DFT results

FeZrF7 (Cmme) by r2SCAN+U+rVV10 => heat of formation -3.40 eV/atom
Li2AgSiO4 (Pc) by r2SCAN meta-GGA => shear elastic modulus 32 GPa, E 83 GPa
La3SnTe2 (P-3m1) by r2SCAN meta-GGA => mass density 6.22 g/cc, decomposition energy ΔE_d (compound minus competing phases) 41 meV atom⁻¹, atomisation energy per atom 4.83 eV/atom, density of states at the Fermi level 0.41 per eV per atom
SrMn2Co2Ge3 (P4mm) by r2SCAN meta-GGA => mass density 6.33 g/cc, decomposition energy ΔE_d (compound minus competing phases) 184 meV atom⁻¹, atomisation energy per atom 3.89 eV/atom, density of states at the Fermi level 0.58 per eV per atom
LiVMoO6 (Cm) by r2SCAN+rVV10 => theoretical band gap 3.05 eV
Y2CrNiSi4 (Pmmn), double counting: fixed, bands: r2scan, kelvin: 600 by r2SCAN+DMFT at 600 K with a fixed double counting => magnetic-ion share of the DMFT DOS at the gap edge where that share is smaller (0 if gapless or if a wide band sets the gap) 0.00 %
La2V5Sb3 (R3m) by r2SCAN+rVV10 => mass density 6.70 g/cc, atomisation energy per atom 4.83 eV/atom, density of states at the Fermi level 0.432 per eV per atom
Zr2GeO2 (P-1) by r2SCAN meta-GGA => magnetization M 0.00 μ_B/atom
ZrMn6Ge5Sb (P-6m2) by r2SCAN meta-GGA => heat of formation -0.23 eV/atom
YAu3P2 (C2/c) by r2SCAN+rVV10 => mass density 9.97 g/cc, decomposition energy ΔE_d (compound minus competing phases) 88 meV atom⁻¹, atomisation energy per atom 4.39 eV/atom, density of states at the Fermi level 0.13 per eV per atom
ScSi2O6 (P3) by r2SCAN meta-GGA (remark: the magnetic order is undecided) => largest atomic magnetic moment 0.57 μ_B, saturation magnetization 0.05 T, energy change from FM to the most stable non-FM ordering 0.0 meV per magnetic atom
guanajuatite (bismuth selenide) by r2SCAN+rVV10 => mass density 7.65 g/cc, decomposition energy ΔE_d (compound minus competing phases) 11 meV atom⁻¹, atomisation energy per atom 3.07 eV/atom; vs experiment: Bi2Se3 (R-3m): density 7.5 g/cm³, cohesive energy 2.62 eV per atom (heats of formation)
ZnSnS (Pmm2) by r2SCAN+rVV10 => heat of formation -0.57 eV/atom
CaNi5N4 (R-3m) by r2SCAN meta-GGA (remark: the magnetic order is undecided) => magnetization M 0.00 μ_B/atom
NiRh4Bi5 (C2/c) by r2SCAN+rVV10 => average volume per atom 20.8 Å³ per atom
Li3Nb3Mo4B20 (Imm2) by r2SCAN meta-GGA => mass density 5.76 g/cc, decomposition energy ΔE_d (compound minus competing phases) 21 meV atom⁻¹, atomisation energy per atom 6.25 eV/atom, density of states at the Fermi level 0.17 per eV per atom
Cs3CI2 (R-3c) by r2SCAN meta-GGA => heat of formation -1.09 eV/atom
Sr3LaScN4 (P2_1/c) by r2SCAN meta-GGA => theoretical band gap 1.47 eV
Sc2Co3Ru (R-3m), double counting: fixed, bands: r2scan, kelvin: 600 by r2SCAN+DMFT at 600 K with a fixed double counting, paramagnetic => energy gap from paramagnetic DMFT 0.0 eV, DMFT quasiparticle mass enhancement m*/m_b 1.44, DMFT-calculated electronic heat capacity coefficient per f.u. 24.7 mJ/(mol K²), largest long-lived local moment along one axis in paramagnetic DMFT 0.29 μ_B, highest DMFT-calculated instantaneous local moment along the quantization axis 1.47 μ_B
AgGeF3 (P3) by r2SCAN+rVV10 => magnetization M 0.00 μ_B/atom
RhSiSb (C2/m) by r2SCAN+rVV10 => heat of formation -0.46 eV/atom
ScTa3N6 (P2_1/c) by r2SCAN meta-GGA => magnetization M 0.00 μ_B/atom
B2O2S (P2_1/c) by r2SCAN+rVV10 => magnetization M 0.00 μ_B/atom
LiCoBr2F (P2_1/m) by r2SCAN+U => mass density 4.20 g/cc, decomposition energy ΔE_d (compound minus competing phases) 17 meV atom⁻¹